DFT (r2SCAN) gives a Ga atom (bonded to 4 O; to 5 O without the defect; 2.32 Å from the defect) at an O vacancy (charge +2; the missing O was bonded to 2 Ga and 1 Zn; nearest metals Ga at 2.0 Å, Ga at 2.3 Å, Ga at 2.6 Å, Zn at 2.7 Å and In at 3.4 Å) in a-InGaZnO (In:Ga:Zn = 1:4:1) (remark: such values missed their lab check; a learned potential made the glass; includes a lasting rearrangement of the glass) a gallium-71 quadrupolar coupling C_Q of 17.7 MHz and an EFG asymmetry parameter η of 0.73.
r2SCAN with semicore states predicts that a Ga atom (bonded to 4 O at 1.82 to 1.91 Å) in a-InGaZnO (In:Ga:Zn = 1:3:6) (melt-quench model no. 6, without defects) (remark: such values missed their lab check; a learned potential made the glass) has a gallium-71 quadrupolar coupling C_Q of 19.7 MHz.
r2SCAN with semicore states gives a Ga atom (bonded to 4 O at 1.77 to 1.87 Å) in amorphous In-Ga-Zn oxide (In:Ga:Zn = 2:3:1) (defect-free, quenched sample 7) (remark: such values missed their lab check; a learned potential made the glass) a gallium-71 quadrupolar coupling C_Q of 22.3 MHz.
DFT (r2SCAN) predicts that a Ga atom (bonded to 4 O; 3.26 Å from the defect) at an O vacancy with two H 2.1 and 4.1 Å away (charge +2; as one H on metal and a hydroxyl; the missing O was bonded to 1 In and 2 Ga; the metals nearest to the vacant site are Ga at 2.4 Å, In at 2.5 Å, Ga at 2.6 Å, In at 3.2 Å and In at 3.3 Å) in a-InGaZnO (In:Ga:Zn = 3:2:1) (remark: such values missed their lab check; a learned potential made the glass) has a gallium-71 quadrupolar coupling C_Q of -16.0 MHz and an EFG asymmetry parameter η of 0.57.
HSE06 on r2SCAN geometries predicts that a Ga atom (bonded to 4 O; 3.73 Å from the defect) at an O vacancy holding one H (charge +1; as H on metal; the missing O was bonded to 1 Ga and 3 Zn; nearest metals Zn at 1.8 Å, Zn at 1.9 Å, Zn at 2.8 Å, Ga at 3.0 Å and Zn at 3.2 Å) in amorphous gallium-zinc oxide (1:2 Ga:Zn) (remark: such values missed their lab check; a learned potential made the glass; includes a lasting rearrangement of the glass) has a gallium-71 quadrupolar coupling C_Q of -12.4 MHz.
DFT (r2SCAN) gives a Ga atom (bonded to 5 O; 3.90 Å from the defect) at an O vacancy with one H 2.6 Å away (charge -1; as H on metal; the missing O was bonded to 4 Ga; the metals nearest to the vacant site are Ga at 1.5 Å, Ga at 1.8 Å, Ga at 2.3 Å, Ga at 2.3 Å and Ga at 3.3 Å) in amorphous Ga2O3 (remark: such values missed their lab check; a learned potential made the glass; metals trap two of the electrons) a gallium-71 quadrupolar coupling C_Q of 17.5 MHz and an EFG asymmetry parameter η of 0.59.
DFT (r2SCAN) predicts that a Ga atom (bonded to 4 O; 3.34 Å from the defect) at an O vacancy (charge +2; the missing O was bonded to 2 In and 1 Ga; nearest metals In at 1.4 Å, In at 2.5 Å, Zn at 2.9 Å, Ga at 3.0 Å and Zn at 3.3 Å) in a-InGaZnO (In:Ga:Zn = 5:1:3) (remark: such values missed their lab check; a learned potential made the glass; includes a lasting rearrangement of the glass; the sign means little, as η is near 1) has a gallium-71 quadrupolar coupling C_Q of -17.3 MHz and an EFG asymmetry parameter η of 0.91.
DFT (r2SCAN) predicts that a Ga atom (bonded to 4 O; 3.81 Å from the defect) at an O vacancy with one H 2.2 Å away (charge -1; as H on metal; the missing O was bonded to 2 In and 1 Zn; the metals nearest to the vacant site are Zn at 1.7 Å, In at 2.0 Å, In at 2.4 Å, Zn at 2.9 Å and Ga at 3.5 Å) in a-InGaZnO (In:Ga:Zn = 2:1:2) (remark: such values missed their lab check; a learned potential made the glass; metals trap two of the electrons, and in HSE06 such forms are almost never as stable as charge +1) has a gallium-71 quadrupolar coupling C_Q of -13.7 MHz and an EFG asymmetry parameter η of 0.80.
r2SCAN with semicore states predicts that a Ga atom (bonded to 4 O at 1.83 to 1.87 Å) (the 2nd highest in coupling of 3 such) in amorphous gallium-zinc oxide (2:1 Ga:Zn) (melt-quench model no. 4, without defects) (remark: such values missed their lab check; a learned potential made the glass) has a gallium-71 quadrupolar coupling C_Q of 12.4 MHz.
HSE06 on r2SCAN geometries predicts that a Ga atom (bonded to 5 O; 3.70 Å from the defect) at interstitial H (charge -1; as a hydroxyl; nearest metals Zn at 2.2 Å, Ga at 2.2 Å, In at 2.7 Å, Zn at 2.8 Å and Ga at 3.1 Å) in a-InGaZnO (In:Ga:Zn = 1:2:1) (remark: such values missed their lab check; a learned potential made the glass; metals trap two of the electrons, and in HSE06 such forms are almost never as stable as charge +1) has a gallium-71 quadrupolar coupling C_Q of 20.0 MHz.
LAK on r2SCAN geometries gives a Ga atom (bonded to 4 O; 3.32 Å from the defect) at interstitial H (charge +1; as a hydroxyl; nearest metals Ga at 2.4 Å, Ga at 2.5 Å, In at 2.5 Å, Ga at 2.7 Å and Ga at 3.3 Å) in amorphous indium-gallium oxide (1:5 In:Ga) (remark: such values missed their lab check; a learned potential made the glass; the sign means little, as η is near 1) a gallium-71 quadrupolar coupling C_Q of 15.8 MHz.
LAK on r2SCAN geometries predicts that a Ga atom (bonded to 4 O; to 5 O without the defect; 2.43 Å from the defect) at an O vacancy (charge +2; the missing O was bonded to 1 In, 2 Ga and 1 Zn; nearest metals In at 2.0 Å, Ga at 2.3 Å, Zn at 2.4 Å, Ga at 2.4 Å and In at 2.7 Å) in a-InGaZnO (In:Ga:Zn = 1:3:2) (remark: such values missed their lab check; a learned potential made the glass; includes a lasting rearrangement of the glass) has a gallium-71 quadrupolar coupling C_Q of 19.3 MHz.
LAK on r2SCAN geometries predicts that a Ga atom (bonded to 4 O at 1.83 to 1.89 Å) in amorphous gallium-zinc oxide (5:1 Ga:Zn) (melt-quench model no. 6, without defects) (remark: such values missed their lab check; a learned potential made the glass) has a gallium-71 quadrupolar coupling C_Q of 27.0 MHz.
DFT (r2SCAN) gives a Ga atom (bonded to 5 O and 1 H; to 5 O without the defect; 1.73 Å from the defect) at interstitial H (charge -1; as H on metal; nearest metals Ga at 1.5 Å, Ga at 1.7 Å, Ga at 2.9 Å, In at 3.0 Å and In at 3.3 Å) in amorphous indium-gallium oxide (1:1 In:Ga) (remark: such values missed their lab check; a learned potential made the glass; usually not the lowest form at this charge) a gallium-71 quadrupolar coupling C_Q of -9.7 MHz and an EFG asymmetry parameter η of 0.54.
LAK on r2SCAN geometries predicts that a Ga atom (bonded to 4 O; to 5 O without the defect; 2.44 Å from the defect) at an O vacancy (charge +2; the missing O was bonded to 2 Ga and 2 Zn; nearest metals Ga at 2.1 Å, Zn at 2.2 Å, Zn at 2.4 Å, Ga at 2.4 Å and Zn at 3.2 Å) in a-InGaZnO (In:Ga:Zn = 2:1:3) (remark: such values missed their lab check; a learned potential made the glass) has a gallium-71 quadrupolar coupling C_Q of 30.4 MHz.
LAK on r2SCAN geometries predicts that a Ga atom (bonded to 4 O; 2.96 Å from the defect) at interstitial H (charge -1; as a hydroxyl; nearest metals Zn at 2.6 Å, Ga at 2.6 Å, Zn at 2.7 Å, Zn at 2.8 Å and Ga at 2.9 Å) in amorphous gallium-zinc oxide (1:1 Ga:Zn) (remark: such values missed their lab check; a learned potential made the glass; metals trap two of the electrons) has a gallium-71 quadrupolar coupling C_Q of -23.9 MHz.
HSE06 on r2SCAN geometries gives a Ga atom (bonded to 5 O; 3.91 Å from the defect) at an O vacancy (charge 0; the missing O was bonded to 2 In and 1 Ga; nearest metals Ga at 1.5 Å, In at 1.9 Å, In at 2.4 Å, In at 3.2 Å and Ga at 3.3 Å) in amorphous indium-gallium oxide (2:1 In:Ga) (remark: such values missed their lab check; a learned potential made the glass) a gallium-71 quadrupolar coupling C_Q of 9.8 MHz.
HSE06 on r2SCAN geometries predicts that a Ga atom (neighbours O at 1.85, 1.85 and 1.89 Å; H at 1.65 Å; nearest metal In at 3.33 Å; 1.65 Å from the defect) at an O vacancy with one H 3.7 Å away (charge -1; as H on metal; the missing O was bonded to 2 In and 1 Ga; the metals nearest to the vacant site are In at 2.0 Å, In at 2.0 Å, In at 3.4 Å, In at 3.4 Å and In at 3.5 Å) in amorphous indium-gallium oxide (3:1 In:Ga) (remark: such values missed their lab check; a learned potential made the glass; metals trap two of the electrons, and in HSE06 such forms are almost never as stable as charge +1) has a gallium-71 quadrupolar coupling C_Q of 23.6 MHz and an EFG asymmetry parameter η of 0.60.
HSE06 on r2SCAN geometries predicts that a Ga atom (bonded to 5 O; 2.96 Å from the defect) at an O vacancy holding two H (charge 0; as two H on metals; the missing O was bonded to 2 Ga and 1 Zn; nearest metals Ga at 1.6 Å, Ga at 2.1 Å, Zn at 2.1 Å, Ga at 3.2 Å and In at 3.5 Å) in a-InGaZnO (In:Ga:Zn = 10:1:1) (remark: such values missed their lab check; a learned potential made the glass; includes a lasting rearrangement of the glass) has a gallium-71 quadrupolar coupling C_Q of 25.8 MHz.
LAK on r2SCAN geometries predicts that a Ga atom (neighbours O at 1.86, 1.90, 1.94, 2.05 and 2.07 Å; nearest metal Ga at 2.77 Å; 2.53 Å from the defect) at interstitial H (charge +1; as a hydroxyl; nearest metals Ga at 2.5 Å, In at 2.6 Å, In at 2.7 Å, Ga at 2.9 Å and Zn at 3.0 Å) in a-InGaZnO (In:Ga:Zn = 1:1:2) (remark: such values missed their lab check; a learned potential made the glass) has a gallium-71 quadrupolar coupling C_Q of 13.4 MHz and an EFG asymmetry parameter η of 0.70.
LAK on r2SCAN geometries gives a Ga atom (bonded to 5 O at 1.85 to 2.31 Å) in a-InGaZnO (In:Ga:Zn = 3:1:1) (melt-quench model no. 6, without defects) (remark: such values missed their lab check; a learned potential made the glass) a gallium-71 quadrupolar coupling C_Q of -21.4 MHz.
HSE06 on r2SCAN geometries predicts that a Ga atom (bonded to 5 O; 3.42 Å from the defect) at an O vacancy (charge +2; the missing O was bonded to 3 In; nearest metals In at 2.1 Å, In at 2.2 Å, In at 2.4 Å, Ga at 3.2 Å and In at 3.3 Å) in amorphous InGaZnO4 (remark: such values missed their lab check; a learned potential made the glass) has a gallium-71 quadrupolar coupling C_Q of -21.6 MHz.
HSE06 on r2SCAN geometries predicts that a Ga atom (with a share of the trapped electrons; neighbours O at 1.88, 1.89 and 1.90 Å; nearest metal In at 2.73 Å; 1.61 Å from the defect) at an O vacancy (charge 0; the missing O was bonded to 2 In and 1 Ga; nearest metals Ga at 1.6 Å, In at 1.8 Å, In at 2.5 Å, In at 3.3 Å and In at 3.5 Å) in a-InGaZnO (In:Ga:Zn = 4:1:1) (remark: such values missed their lab check; a learned potential made the glass) has a gallium-71 quadrupolar coupling C_Q of 10.3 MHz and an EFG asymmetry parameter η of 0.50.
HSE06 on r2SCAN geometries gives a Ga atom (bonded to 4 O; 3.54 Å from the defect) at interstitial H (charge -1; as a hydroxyl; nearest metals Ga at 2.4 Å, Ga at 2.6 Å, Ga at 2.6 Å, Zn at 2.7 Å and Zn at 2.8 Å) in amorphous In-Ga-Zn oxide (In:Ga:Zn = 1:1:4) (remark: such values missed their lab check; a learned potential made the glass; it may ionize in a larger cell; metals trap two of the electrons, and in HSE06 such forms are almost never as stable as charge +1; includes a lasting rearrangement of the glass; the sign means little, as η is near 1) a gallium-71 quadrupolar coupling C_Q of 10.5 MHz.